Computed values

ZnPbBiSb (Cc) by r2SCAN -> mean distance from Bi to its 4 nearest neighbours 2.872 Å
In4AlBi2Sb3 (P1) by r2SCAN -> mean distance from Bi to its 4 nearest neighbours 2.889 Å